First-principles data

orthorhombic Ag<sub>4</sub>Sc<sub>4</sub>Cd<sub>3</sub>InAl<sub>4</sub> in Immm by DFT (PBEsol) → V/N 18.7 A^3/atom
monoclinic AlGa<sub>3</sub>Se<sub>4</sub>TeS in Pm by hybrid DFT (HSE06) → V/N 28.5 A^3/atom
rhombohedral Hf<sub>3</sub>S<sub>5</sub>Te in R3 by r²SCAN+D3(BJ) → V/N 24.2 A^3/atom
rhombohedral Y<sub>4</sub>Ag<sub>2</sub>InGa in R-3m by PET-OMAD-S (machine-learned potential) → V/N 23.4 A^3/atom
orthorhombic ordered Ti<sub>4</sub>Al<sub>2.5</sub>Ga<sub>0.5</sub> in Immm by SevenNet-0 (machine-learned potential) → V/N 16.6 A^3/atom
orthorhombic Ta<sub>3</sub>NbW<sub>3</sub> in Amm2 by PET-MAD-S 1.6 (machine-learned potential) → V/N 17.1 A^3/atom
tetragonal Ta<sub>3</sub>Ru<sub>2</sub>Al in P4/mmm by DFT (PBEsol) → V/N 16.0 A^3/atom
orthorhombic Ca<sub>8</sub>Zn<sub>6</sub>CdIn in Cmmm by PET-MAD-S 1.6 (machine-learned potential) → V/N 25.4 A^3/atom